At the r2SCAN on HSE06 geometries level, the vacancy-indium pair (V_Ga–In_Ga) in gallium mononitride (charge 0, spin 3/2, about Cs symmetry, nucleus: Ga with 4 N at 1.92 to 1.94 Å, 1.94 Å from the atom with the most spin, mean of 2 alike) shows a ⁶⁹Ga nuclear quadrupole coupling eQV_zz/h of 11.7 MHz and a Voronoi atomic spin population ρ of -0.006 electrons.
At the HSE06 level, Fe on Ga's site next to Ge on Ga's site in β-Ga2O3 in C2/m (charge 0, spin 2, on the Ga site with 4 O at a mean 1.84 Å and the Ga site with 6 O at a mean 2.00 Å, about C1 symmetry, nucleus: Ga with 4 O at 1.81 to 1.86 Å, 3.36 Å from the atom with the most spin) shows a ⁶⁹Ga nuclear quadrupole coupling eQV_zz/h of 18.2 MHz, an asymmetry parameter η of 0.09, a Voronoi atomic spin population ρ of 0.005 electrons, a s contribution to the site's PAW-sphere spin magnetisation of 0.002 electrons, a p contribution to the site's PAW-sphere spin magnetisation of 0.003 electrons and a N_d↑ − N_d↓ in the atom's PAW sphere of 0.001 electrons.